First-principles data

- Ca2Ag3RuO6 (C2/m): r2SCAN meta-GGA elastic constant C44 9.8 GPa, elastic constant C55 12.7 GPa, elastic constant C66 40.5 GPa, elastic constant C15 1.7 GPa, elastic constant C25 -1.9 GPa, elastic constant C35 -3.7 GPa